compound; symmetry; system; theory; remark; result; experiment
Sc2Y2AlN5; R3m; at the lattice parameters of Sc2In2AlN5; DFT-PBEsol; -; electronic DOS in a window of about ±0.2 eV centered on the Fermi energy 0.019 states/eV per atom; -
ordered Hf0.5Ti0.5Se2; -; two-dimensional structure; DFT-PBEsol; -; "lattice constant a 3.597 angstrom; b 6.230 angstrom; mean nearest-neighbour distance 2.574 angstrom; thickness t measured between outermost atomic centres 3.172 angstrom"; -
rock-salt BaS; Fm-3m; +0.5% biaxial strain in the (001) plane; DFT-PBEsol; -; ε(0) 14.7; unstrained BaS (Fm-3m): static permittivity = 11.3
Cr2S3; R-3; uniaxially strained by +2.4% along [0001]; CHGNet 0.3.0 (machine-learned potential); -; "strain-induced change in total energy 1.514 meV per atom; uniaxial tensile stress (negative in compression) 1.166 GPa"; -
Rb2AuCuO2; C2/m; -; GW (G₀W₀@PBE); -; computed lowest direct band-gap energy E_dir 2.011 eV; -
double perovskite Ba2ScNbO6; Fm-3m; under biaxial strain of +0.8% in the (001) plane; DFT-PBEsol; -; computed energy band gap 2.70 eV; -
LaLuAl2O6; Pmma; Pmma order with 67% unlike pairs; DFT-PBE; -; total-energy difference E − E(ordered Imm2) 13.39 meV per atom; -
HfSnS2Se2; -; sheet, -2% uniaxial strain in its plane, at right angles to a shortest lattice vector; DFT-r2SCAN; doubtful; conduction band minimum below the vacuum level 6.15 eV; -